First-principles data

With GGA-PBEsol, we obtain for Lu<sub>2</sub>PdAg (space group P4/mmm, no. 123) (same cell size and shape as Y<sub>2</sub>PdAg) an average nearest-neighbor distance ⟨d<sub>NN</sub>⟩ of 3.022 Å and an average nearest-neighbor distance at the 14-coordinate Lu site of 3.254 Å.
With r²SCAN, we obtain for ordered Mg<sub>0.25</sub>Zn<sub>0.75</sub>S<sub>0.5</sub>Se<sub>0.5</sub> (space group R3m, no. 160) a unit cell dimension a of 3.946 Å, a c of 38.98 Å, a theoretical density of 4.193 g/cm³ and an average nearest-neighbor distance ⟨d<sub>NN</sub>⟩ of 2.401 Å.